cubic SrF2 in Fm-3m by HSE => calculated band gap 9.1 eV
zinc-blende CdS in F-43m by PET-OMat-S+D3(BJ) (machine-learned potential) => mean lattice thermal conductivity at 300 K 15.22 W/(m K), mean lattice thermal conductivity at 300 K with a single isotope of each element 16.08 W/(m K); vs expt.: CdS (P63mc): thermal conductivity 0.2 W/(cm K) (300 K)